Cs2NpO2Cl4 (C2/m): calculated and measured properties

Formation energy. Calculations give -2.489 eV/atom with r2SCAN+rVV10 and -2.374 eV/atom with r2SCAN+U. In the lab it is -2056.1 kJ/mol, or -2.3678 eV/atom (formation enthalpy, 298.15 K).